## one Zr atom on free-standing monolayer h-BN with a four-atom hole (one N and its three neighbours) whose 6 rim atoms are replaced by O
HSE06+rVV10 on r2SCAN+rVV10 geometries results
remark: the same calculation in r2SCAN+rVV10 missed its lab check
E<sub>ads</sub> at the most favorable site, referenced to the isolated atom, positive for binding: 1.63 eV
ΔE at the most stable site, relative to an adatom on the defect-free sheet: -0.52 eV

## Si-C bond breaking by OH⁻ in the water-solvated SiF<sub>3</sub>-CH<sub>3</sub> cluster model of a low-permittivity organosilicate, 3 added explicit waters, c(etchant) = 1 mol/L, along the associative path
ωB97M-V/SMD//B3LYP-D4 results
remark: this method missed its lab check
gas-phase electronic contribution to ΔG‡ at 25 °C: 172.5 kJ/mol
continuum solvation contribution to the Gibbs energy of activation at 25 °C: -28.6 kJ/mol
zero-point vibrational energy (ZPVE) contribution to the Gibbs energy of activation at 25 °C: -10.3 kJ/mol
thermal enthalpy component of the free energy barrier at 25 °C: -4.6 kJ/mol
activation entropy term −TΔS‡ at 25 °C: 11.0 kJ/mol

## gas-phase dissociative electron attachment e⁻ + NEtMe → MeN=CH2 + CH3⁻, parent molecule: ethylmethylaminyl radical
B2GP-PLYP-D3(BJ)//ωB97X-D3(BJ) results
remark: not checked against measurements
0 K thermochemical threshold energy: 1.00 eV

## glassy InGaZnO<sub>4</sub>, Ga atom (with a share of the trapped electrons; neighbours O at 1.91 and 1.98 Å; nearest metal Zn at 2.57 Å; 2.39 Å from the defect) at an O vacancy holding one H (charge -1; as H on metal; the missing O was bonded to 3 In and 1 Ga; nearest metals In at 2.1 Å, In at 2.3 Å, Ga at 2.4 Å, In at 2.6 Å and Ga at 3.7 Å)
LAK on r2SCAN geometries results
remark: such values missed their lab check; a learned potential made the glass; metals trap two of the electrons, and in HSE06 such forms are almost never as stable as charge +1; the sign means little, as η is near 1
⁷¹Ga QCC (C_Q): -41.9 MHz
quadrupole asymmetry parameter η: 0.91

## amorphous Ga-Zn oxide (Ga:Zn = 1:5), O atom (bonded to 4 Zn; to 3 Zn without the defect; 2.79 Å from the defect) at an O vacancy holding two H (charge 0; as two H on metals; the missing O was bonded to 2 Ga and 1 Zn; nearest metals Ga at 1.7 Å, Zn at 1.9 Å, Ga at 2.9 Å, Zn at 3.4 Å and Zn at 3.6 Å)
DFT (r2SCAN) results
remark: not checked against measurements; a learned potential made the glass; includes a lasting rearrangement of the glass; with the core hole its sign may differ
initial-state O 1s core-level shift (CLS) from the mean O binding energy in the defect-free film: -0.72 eV
initial-state O 1s core-level binding energy shift relative to the same atom in the defect-free structure: 0.00 eV

## gaseous Mo(iPrCp)2H⁺, singlet, rearranged, cation of: hydridobis(isopropylcyclopentadienyl)molybdenum
ωB97X-D3(BJ) results
remark: a ground state's spin is unsure
ZPE: 9.565 eV

## amorphous HfO2 on amorphous InGa3Zn2O8, added N atom (bonded to 1 O at 1.49 Å, 2 Ga at 1.97 Å and 1 In at 2.31 Å; 6.7 Å into the amorphous InGa3Zn2O8 from the interface) at an O vacancy with added N (charge +1; 6.7 Å into the amorphous InGa3Zn2O8 from the interface) in a stack
PBEsol ΔSCF on HSE06 geometries results
remark: atoms' shifts narrowly missed their lab check; one small model of the interface; includes a wider rearrangement of the stack
XPS binding energy of N 1s from the valence-band edge of amorphous InGa<sub>3</sub>Zn<sub>2</sub>O<sub>8</sub>, with single-line calibration to experiment: 397.97 eV

## isolated Mo atom on bare Si(100) with tilted surface dimers in p(2×2) order
r2SCAN+rVV10 results
remark: this method missed its lab check on metal adatoms; it lies within the top layers, so is no ordinary adatom
ΔE<sub>ads</sub> from the free atom (negative = exothermic): -4.281 eV

## first transition state (TS1) for aqueous Si-O scission in the SiO<sub>2</sub> model cluster Si(OSiH<sub>3</sub>)<sub>2</sub>Cl-OSiH<sub>3</sub> by HF in the presence of H<sub>3</sub>O⁺, 3 further explicit waters, etchant at 1 mol/L, its parts already together, associative path; at this point: Si-F forms and H transfer
ωB97M-V/SMD//B3LYP-D4 results
bond order (Wiberg) of the Si–O linkage to the departing fragment: 0.76
intrinsic atomic orbital partial charge on the central silicon atom: 1.76 e
net atomic charge of the leaving O from IAO population analysis: -1.00 e
Wiberg bond order of the Si–F bond being formed: 0.21

## polar Pca2₁ phase of HfO<sub>2</sub> with 6.25 cat.% Al and compensating vacancies on 1.56% of O sites, (001) film, biaxial strain ε = 0%, one quasi-random cation arrangement in a Hf<sub>30</sub>Al<sub>2</sub>O<sub>63</sub> cell
DFT (PBEsol) results
remark: not checked against measurements
computed E<sub>g</sub> (counting any defect levels): 3.78 eV

## In2O3 (Ia-3) with Nb on 3.12% of the In sites (9.5×10²⁰ cm⁻³), periodic array of neutral dopants, site beside 6 O, at the undoped r2SCAN lattice, site symmetry 2, no spin-orbit coupling
LAK on r2SCAN geometries results
remark: not checked against measurements; another form is close in energy, and other methods may prefer it; the mass is rough, as the band is strongly mixed
v<sub>doped</sub>/v<sub>undoped</sub> (band velocity at the Fermi surface, supercell folding corrected): 0.67

## dissociation of CH<sub>3</sub>CCH* into CH<sub>3</sub>CC* and H* on Si-terminated hexagonal MoSi<sub>2</sub>(10-11)
harmonic transition-state theory on rev-vdW-DF2 results
remark: this method missed its lab check on barriers; a much lower path may exist
log10 of the forward rate coefficient in s⁻¹ at 200 °C: -1.1
log10 of the forward rate coefficient in s⁻¹ at 300 °C: 1.4
log10 of the forward rate coefficient in s⁻¹ at 400 °C: 3.2
log10 k<sub>b</sub> (s⁻¹ per site, unit coverages) at 300 °C: 2.5
log10 of the reactive sticking coefficient at 300 °C: 0.0

## amorphous In-Ga-Zn-O (In:Ga:Zn = 5:1:3), Ga atom (bonded to 4 O at 1.80 to 1.92 Å), no defects, quench #1
r2SCAN with semicore states results
remark: such values missed their lab check; a learned potential made the glass
⁷¹Ga QCC (C_Q): -20.3 MHz

## Si dangling bond (backed by two Ge and one Si) with added H near the interface of HfO2/SiO2 on Si0.75Ge0.25(001) strained to Si, depth 0.6 Å in Si<sub>0.75</sub>Ge<sub>0.25</sub>, interface 4 = lower (001) Si<sub>0.75</sub>Ge<sub>0.25</sub> face meeting SiO<sub>2</sub>
HISS results
remark: one site in one model; shallow levels aren't counted; a lower structure may be missing
stable charge state across the Si<sub>0.75</sub>Ge<sub>0.25</sub> band gap: 0.00 e

## (2×2)-O/Ru(0001) (0.25 ML, hcp hollow), surface Ru atom (bonded to 9 Ru, and to C of the adsorbate; 1.2 Å below the adsorbate-free surface's top heavy atom) beside the adsorbed product of the step Pt(MeCp)Me3 → Pt(MeCp)Me2* + Me*, areal coverage of 0.99 per square nanometer
RPBE ΔSCF on r2SCAN+rVV10 geometries results
remark: its lab check passed, but had no case like this; the product may have lower forms
Ru 3d5/2 core-level binding energy relative to E<sub>F</sub> (calibrated against one experimental peak): 279.64 eV
E<sub>B</sub>(Ru 3d5/2) − E<sub>B</sub>(substrate Ru 3d5/2): -0.35 eV

## the reaction Al(C2H5)3* → Al(C2H5)2* + C2H5* on Al/Ni-terminated NiAl(110) precovered with 6.4 CO per nm², 0.94 nm² cell
harmonic transition-state theory on optB88-vdW//rev-vdW-DF2 results
remark: the same calculation in rev-vdW-DF2 missed its lab check on clean surfaces' barriers; the saddle has no imaginary mode on a rigid slab; may be too fast, as any rise to the separated fragments isn't counted
log10 of the forward rate coefficient in s⁻¹ at 200 °C: 5.9
log10 of the forward rate coefficient in s⁻¹ at 300 °C: 6.8
log10 of the forward rate coefficient in s⁻¹ at 400 °C: 7.3
log10 of the reactive sticking coefficient at 300 °C, neglecting site blocking by the layer: -3.3